amorphous mixed oxide of indium, gallium and zinc in the atomic proportions 4:1:1, O atom (bonded to 2 Ga and 1 Zn; 2.98 Å from the defect) at an O vacancy (charge 0; the missing O was bonded to 1 In and 2 Ga; nearest metals Ga at 1.4 Å, In at 1.9 Å, Ga at 2.0 Å, In at 3.5 Å and In at 3.6 Å) by LAK on r2SCAN geometries (remark: such values missed their lab check; a learned potential made the glass) => quadrupole coupling C_Q of ¹⁷O 4.93 MHz
wz-AlN with a cation-site La concentration of 16.7%, (0001) film, 0% biaxial strain, one Al40La8N48 SQS, single-domain by r2SCAN+rVV10 (remark: this method missed its lab check) => piezoelectric constant d33,f of a clamped film (along its normal) 3.78 pm/V
pair of neutral Br and Au atoms in vacuum, lowest state found, impact parameter b = 0, vs. Ecm by scalar-relativistic r2SCAN (remark: not checked against measurements) => distance of closest approach (at 1 eV) 1.842 Å, distance of closest approach (at 3 eV) 1.769 Å, distance of closest approach (at 10 eV) 1.621 Å, distance of closest approach (at 30 eV) 1.424 Å, distance of closest approach (at 100 eV) 1.171 Å, distance of closest approach (at 300 eV) 0.941 Å
the gas-phase reaction S(NEtMe)2 → S(NHMe)(NEtMe) + C2H4 by PBE0-D3(BJ) (remark: not checked against measurements) => reaction enthalpy at 298 K 95.1 kJ/mol, reaction entropy at 298 K and 1 bar 168 J/(mol K)
diamond cubic elemental silicon, substitutional C atom adjacent to a substitutional As atom, total magnetization (μB): 0 for q = +1, 1 for q = 0 by DFT-r2SCAN (remark: the pair isn't bound at some charges; from an extrapolated curve; such barriers missed their lab check, and real ones can be far lower) => classical capture barrier from the configuration-coordinate curves (electron capture at charge +1) 0.00 eV, Marcus capture barrier (electron capture at charge +1) 0.00 eV, Marcus capture barrier (hole capture at charge 0) 0.01 eV
SiI3OC(CH3)(CHC(CH3)(O)) adsorbed on Ru/Si-terminated CsCl-type RuSi(110) by RPBE//rev-vdW-DF2 (remark: the same calculation in rev-vdW-DF2 missed its lab check; a lower, chelated state may have been missed) => adsorption energy (negative if bound) 0.89 eV, formation energy (against CH4(g), H2O(g), SiH4(g), HI(g) and H2(g)) 5.33 eV
amorphous mixed oxide of indium, gallium and zinc in the atomic proportions 10:1:1, O atom (bonded to 3 In; 3.20 Å from the defect) at an O vacancy (charge +2; the missing O was bonded to 3 In; nearest metals In at 2.1 Å, In at 2.3 Å, In at 2.5 Å, In at 2.9 Å and In at 3.4 Å) by DFT-r2SCAN (remark: not checked against measurements; a learned potential made the glass; without the cell's charged background, about 0.2 eV higher per unit of positive charge; with the core hole its sign may differ) => initial-state O 1s binding-energy shift (relative to its element's mean in the defect-free film) 0.04 eV, initial-state O 1s binding-energy shift (relative to the same atom without the defect) 0.34 eV
gas-phase electron-impact dissociative ionization RuH2Cl + e⁻ → RuH2⁺ (rearranged) + Cl + 2e⁻ by B2GP-PLYP-D3(BJ)//ωB97X-D3(BJ) (remark: not checked against measurements; a species has a lower, rearranged form) => thermochemical threshold energy at 0 K 10.75 eV